Calculated properties

Formula, System, Functional, Remark, Activation energy in the easiest direction minus the bulk's [eV], "Activation energy in the easiest direction minus the bulk's, plus the segregation energy [eV]"
Au migration along the Ti-terminated Cu(111)/TiN(111) coincidence interface, "coincidence-site match of 4:3 surface cells, θ = 30°, TiN strain -2.4%, -2.4%", RPBE, the same calculation in r2SCAN missed its lab check; an idealized interface; may depend on the cell's width, -0.26, -0.52
F diffusion along the coincidence-site-lattice interface between Cu(111) and N-terminated WC-structured TaN(0001), "coincidence-site match of 4:3 surface cells, θ = 30°, TaN strain -0.6%, -0.6%", PBEsol, the same calculation in r2SCAN missed its lab check; an idealized interface; some host atoms leave their sites in the lowest form, -0.30, -0.93
Si diffusion along the coincidence interface of Cu(111) with Si-terminated 3C-SiC(111), "matched at 13:9 surface cells, rotated by 13.9°, SiC strained by -1.4% and -1.4%", r2SCAN, this method missed its lab check; an idealized interface; may depend on the cell's width, 0.18, -0.17